DFT results

1. Si2SeS3 [Cm]: r2SCAN+rVV10 energy above hull 13 meV/atom, cohesive energy 4.27 eV/atom, density 2.52 g/cm³
2. (110) low-temperature 4H-strontium manganese trioxide surface, Sr termination above O, from the bulk band edges: r2SCAN+U ionization potential 5.0 eV
3. C28H28Br2Cd2N4O10 [P-1], (101) surface, ending in half a plane of H over H, O, H, half a plane of H and 2 H: r2SCAN+rVV10 surface energy 0.2 J/m2
4. orthorhombic DyIS [Pmmn]: r2SCAN+rVV10 layer spacing in the crystal 9.15 Å, shortest contact between layers 4.22 Å
5. ZnₓPb₁₋ₓTe (x = 0.629) [F4̄3m], disordered solid solution: r2SCAN+rVV10 (remark: The cell didn't keep the structure that is given, since its atoms moved up to 1.3 Å from their sites and it was strained by 11%, so its values are those of a distorted form) formation energy -0.4 eV/atom
6. rhombohedral C3S [R3m], vacancy on the Ca sublattice (VCa), 9b position, fractional coordinates 0.17, 0.83, 0.78: r2SCAN with HSE06 band edges (remark: The perfect crystal gains by a distortion that a defect or a carrier set off in another calculation, so it is probably unstable at 0 K, and these numbers are for the undistorted form) transition level above valence band (-1/-2) 1.47 eV, transition level below conduction band (-1/-2) 3.35 eV
7. (110) tetragonal Cu₂InTm₂ surface [P4/mbm], Tm termination above 2 In: r²SCAN work function 3.7 eV
8. Sc2Se2S [C2/m], (131) surface, ending in S over Sc4Se4, from the bulk band edges: r²SCAN ionization potential 5.5 eV
9. tetragonal CdHg₃S₄ [I4̄2m], S on the Cd site (SCd): r2SCAN+rVV10 with HSE06 band edges (remark: further charges may be stable) unpaired electrons (charge +2) 0.00, unpaired electrons (charge +1) 1, unpaired electrons (charge 0) 0.00
10. (100) tetragonal O₉P₂VZn₂ surface [I4cm], half a layer of VO termination above O: r2SCAN+U surface energy 0.6 J/m2
11. (100) monoclinic Ni₃PtY₄ surface [Pm], half a layer of YNi termination above YNi and Ni and, on the other side, half a layer of YNi termination above YPt: r²SCAN mean surface energy 1.31 J/m², mean tensile surface stress averaged over directions 1.0 N/m
12. (101) low-temperature Ni₃Sn₂ surface, NiSn termination above 2 Ni: r²SCAN work function 4.6 eV
13. L10 NiPt [P4/mmm], (001) surface, ending in half a plane of Ni over Pt: r²SCAN tensile surface stress averaged over directions 1.2 N/m
14. triclinic Co₂O₈P₂Sr [P1̄], neutral vacancy on the Co sublattice (VCo), 2i site at (0.38, 0.11, 0.41), Co-rich conditions: r2SCAN+U formation energy 4.4 eV
15. L10 FeNi [P4/mmm], (100) surface, ending in Fe over Ni and, on the other side, ending in Ni over Fe: r²SCAN mean surface energy 2.57 J/m², mean tensile surface stress averaged over directions 1.0 N/m
16. cubic scandium(III) oxide, Mg-Mg pair (MgSc–MgSc): HSE06 binding energy (positive if they attract) (Mg_Sc(0) + Mg_Sc(0) → Mg_Sc–Mg_Sc(0)) 0.98 eV, binding energy (positive if they attract) (Mg_Sc(-1) + Mg_Sc(-1) → Mg_Sc–Mg_Sc(-2)) -0.35 eV